Boltzmann equation in PET-OMat, on a structure that the potential relaxed and DFT didn't predicts that Pt2Nd2O7 (No. 227) (temperature: 300) has an average phonon thermal conductivity at 300 K from Boltzmann transport with an ML potential of 9.68 W m-1 K-1, a lattice thermal conductivity along the most conductive direction at 300 K from the Boltzmann transport equation with a machine-learned potential of 9.68 W m-1 K-1, a lowest principal lattice thermal conductivity (LTC) at 300 K from a phonon BTE calculation with a machine learning potential (MLP) of 9.68 W m-1 K-1, a ratio of largest to smallest principal lattice thermal conductivity at 300 K from the phonon Boltzmann equation with a machine-learnt potential of 1.00, a MLIP-BTE average κ_lat at 300 K with no isotope scattering of 9.88 W m-1 K-1 and an average phonon broadening relative to mode frequency at 300 K from the BTE with a machine-learning force field of 1.46 %.

HSE06 gives NiSb2O4 (P42/mbc) a phonon mean free path at 50% cumulative lattice thermal conductivity at 300 K (BTE, HSE06) of 17.8 nm, a Γ_4ph/Γ_total of heat-carrying modes (300 K, BTE, HSE06) of 19.8 % and an increase in lattice thermal conductivity on isotopic purification at 300 K (HSE06) of 0.89 %.

r²SCAN+U with the gap of HSE06, with independent particles gives FeMg3O4 (No. 12) an extinction coefficient k of the film at 365 nm of 0.01 and a film n at 365 nm of 1.90.

r²SCAN, for the best-conducting or the mean polarisation gives TiCo2Ge (No. 216) (remark: above a zero of ε1 at 0.20 eV that is too damped to count) a lowest plasmon energy (best-conducting or mean polarization) of 18.08 eV.